DFT results

RPBE on r2SCAN+rVV10 geometries run on orthorhombic (Pca2_1) Hf0.5Zr0.5O2(111) ferroelectric capacitor with Ru(0001) electrodes at zero bias, 6 cation planes thick, ordered alloy, hcp Ru strained to fit the film, abrupt single-domain model, polarization counted from cubic fluorite, with V in place of all the outermost cations and 1/2 O added for each outermost cation at its top interface, polarized toward the top interface (remark: not checked against measurements; sensitive to spin; the film became distorted at an interface) finished: change in conduction band offset at the top electrode relative to the stoichiometric interface = 0.62 eV
TASK on r2SCAN+rVV10 geometries run on orthorhombic (Pca2_1) Hf0.5Zr0.5O2(001) ferroelectric capacitor with W(110) electrodes at zero bias, 8 cation planes thick, ordered alloy, bcc W strained to fit the film, abrupt single-domain model, polarization counted from cubic fluorite, with 1/2 O removed and 1/2 F added for each outermost cation at its top interface, polarized toward the top interface (remark: not checked against measurements) finished: change in conduction band offset at the top electrode relative to the stoichiometric interface = -0.11 eV